Simulation summary

HfO₂ in the tetragonal P42/nmc structure with Gd replacing 6.25% of the cations, charge-balanced by vacancies on 1.56% of the O sites, εxx = εyy = 0% referred to the polar phase's (001) plane, this phase's own lowest-energy orientation, one SQS realization, Hf₃₀Gd₂O₆₃ / DFT (PBEsol) (remark: not checked against measurements; the tetragonal cell is distorted, and is tetragonal only on average; 4f levels left out) / theoretical energy band gap (counting any defect levels) 4.30 eV
polar orthorhombic (Pca21) HfO₂ with Si on 6.25% of the cation sites, zero stress, single Hf₃₀Si₂O₆₄ SQS, homogeneous polarization switching via the tetragonal phase / HSE06 on r2SCAN+rVV10 geometries (remark: the tetragonal structure is distorted) / theoretical energy band gap (at the transition state) 6.04 eV
zinc blende ZnO with Cd on 4.17% of the cation sites, stress-free, one quasi-random Zn46Cd2O48 cell / HSE06 on r2SCAN+rVV10 geometries (remark: this method missed its lab check) / theoretical energy band gap (counting any defect levels) 2.33 eV
polar orthorhombic (Pca21) ZrO₂ with Ge on 6.25% of the cation sites, (001) film, εxx = εyy = -1%, single SQS cell (Zr₃₀Ge₂O₆₄) / DFT-LDA (remark: not checked against measurements) / theoretical energy band gap (counting any defect levels) 3.65 eV
wurtzite GaN with 2.08% Li and 4.17% Hf on the cation sublattice, 0 GPa, Ga₄₅Hf₂LiN₄₈ quasirandom supercell, single configuration / r2SCAN meta-GGA (remark: the same calculation in HSE06 missed its lab check) / theoretical energy band gap (counting any defect levels) 1.90 eV
polar o-ZrO₂ co-doped with cation-site Sc (6.25%) and anion-site F (3.12%), 0 GPa, Zr₃₀Sc₂O₆₂F₂ quasirandom supercell, single configuration / HSE06 hybrid DFT (remark: not checked against measurements) / theoretical energy band gap (counting any defect levels) 5.58 eV
wurtzite AlN alloyed with In at 8.33% of the cation sites, biaxially strained (+3%) (0001) film, single Al₄₄In₄N₄₈ SQS, coherent polarization reversal through the layered hexagonal phase / HSE06 on r2SCAN+rVV10 geometries / theoretical energy band gap (at the transition state) 4.10 eV
wurtzite GaN alloyed with Sc at 41.7% of the cation sites, biaxially strained (-3%) (0001) film, single Ga₂₈Sc₂₀N₄₈ SQS, coherent polarization reversal through the layered hexagonal phase / HSE06 on r2SCAN+rVV10 geometries / theoretical energy band gap (at the transition state) 3.40 eV
polar Pca2₁ phase of ZrO₂ with 6.25 cat.% Er and compensating vacancies on 1.56% of O sites, (001) film, εxx = εyy = 0%, single SQS cell (Zr₃₀Er₂O₆₃) / HSE06 on r2SCAN+rVV10 geometries (remark: not checked against measurements; 4f levels left out) / theoretical energy band gap (counting any defect levels) 4.83 eV
HfO₂ in the tetragonal P42/nmc structure with La replacing 6.25% of the cations, charge-balanced by vacancies on 1.56% of the O sites, εxx = εyy = +1% referred to the polar phase's (111) plane, this phase's own lowest-energy orientation, one SQS realization, Hf₃₀La₂O₆₃ / HSE06 on r2SCAN+rVV10 geometries (remark: not checked against measurements; the tetragonal cell is distorted, and is tetragonal only on average) / theoretical energy band gap (counting any defect levels) 5.96 eV
antipolar orthorhombic (Pbca) Hf0.5Zr0.5O2 with Al on 6.25% of the cation sites, Sc on 6.25% of the cation sites and compensating vacancies on 3.12% of the O sites, stress-free, one quasi-random Hf14Zr14Al2Sc2O62 cell / r2SCAN meta-GGA (remark: not checked against measurements) / theoretical energy band gap (counting any defect levels) 4.17 eV
perovskite BaZrO3, (001) film at 0% biaxial strain, space group I4/mcm / HSE06 on r2SCAN+rVV10 geometries (remark: not checked against measurements; its symmetry isn't settled) / theoretical energy band gap 4.75 eV
Ce-substituted HfO₂ with the tetragonal P42/nmc structure and an Ce cation fraction of 6.25%, εxx = εyy = +3% referred to the polar phase's (111) plane, this phase's own lowest-energy orientation, one SQS realization, Hf₃₀Ce₂O₆₄ / HSE06 on r2SCAN+rVV10 geometries (remark: not checked against measurements; the tetragonal cell is distorted, and is tetragonal only on average) / theoretical energy band gap (counting any defect levels) 3.95 eV
wurtzite AlN with Er on 25% of the cation sites, stress-free, one quasi-random Al36Er12N48 cell / HSE06 hybrid DFT (remark: this method missed its lab check; 4f levels left out) / theoretical energy band gap (counting any defect levels) 4.25 eV
anatase TiO₂ supercell of 12 formula units with 2 Ti replaced by Bi and 1 O vacancy, most favorable arrangement found, P1 symmetry, no external stress / DD-PBE0 on r2SCAN+rVV10 geometries (remark: not checked against measurements; the anatase cell is partly reconstructed) / theoretical energy band gap 3.71 eV
brookite TiO2 with 2 B for Ti and 1 O vacancy in 8 formula units, lowest arrangement found, stress-free, space group P1 / HSE06 on r2SCAN+rVV10 geometries (remark: not checked against measurements; the brookite cell is partly reconstructed; the brookite cell's phonons weren't tested) / theoretical energy band gap 4.22 eV
wurtzite GaN with In on 33.3% of the cation sites, (0001) film at -3% biaxial strain, one quasi-random Ga32In16N48 cell, lowest unconstrained path found for polarization reversal in 48 formula units / HSE06 on r2SCAN+rVV10 geometries / theoretical energy band gap (at the transition state) 2.16 eV
rutile TiO2 with 2 Ge for Ti in 8 formula units, one quasi-random cell, stress-free, space group Cm / DD-PBE0 on r2SCAN+rVV10 geometries (remark: not checked against measurements) / theoretical energy band gap 3.03 eV
anatase TiO2 with 2 Sc for Ti and 1 O vacancy in 12 formula units, lowest arrangement found, stress-free, space group P1 / HSE06 on r2SCAN+rVV10 geometries (remark: not checked against measurements) / theoretical energy band gap 4.31 eV
Pca2₁ ZrO₂ with Y on 6.25% and Nb on 6.25% of the cation sites, (001) film, εxx = εyy = -2%, single SQS cell (Zr₂₈Y₂Nb₂O₆₄) / r2SCAN+rVV10 (remark: not checked against measurements) / theoretical energy band gap (counting any defect levels) 3.61 eV
antiparallel bilayer of WSe2 in AbA CbC stacking, atomic planes listed from the bottom, A/B/C for anions and a/b/c for cations / DFT-LDA (remark: not checked against measurements) / theoretical energy band gap 1.42 eV
rutile-phase TiO₂ doped substitutionally with 2 Y in place of Ti and interstitially with 2 H per 8 formula units, lowest arrangement found, stress-free, space group Ima2 / DFT (PBEsol) (remark: not checked against measurements) / theoretical energy band gap 2.45 eV
polar orthorhombic (Pca21) HfO₂, (001) film, biaxial in-plane strain of 0% / HSE06 on r2SCAN+rVV10 geometries (remark: not checked against measurements) / theoretical energy band gap 6.15 eV
a bilayer of α-In2Se3 (fourfold side up) on α-In2Se3 (fourfold side down) in AbBcA BaCcB stacking, at +1% biaxial strain, sites lettered from the bottom, anions in capitals / optB86b-vdW (remark: not checked against measurements) / theoretical energy band gap 0.45 eV